{"formula": "H3O⁺-assisted cleavage of the Si–O bond by HF in water for the SiF3-OSi(OH)F2 cluster model of SiO2", "case": "with 3 extra water molecules treated explicitly, 1 mol L⁻¹ preassembled etchant, via an associative pathway", "xc": "ωB97M-V/SMD//B3LYP-D4", "remark": "this method missed its lab check", "product complex (PC) electronic energy relative to infinitely separated reactants [kJ/mol]": -56.1}
{"formula": "the aqueous cleavage of the Si-Sb bond of Si(OH)3-SbH2 (a cluster model of antimony-doped silicon) by water", "case": "3 further explicit waters, in pure water, associative path", "xc": "ωB97M-V/SMD//B3LYP-D4", "remark": "this method missed its lab check", "product complex (PC) electronic energy relative to infinitely separated reactants [kJ/mol]": -113.6}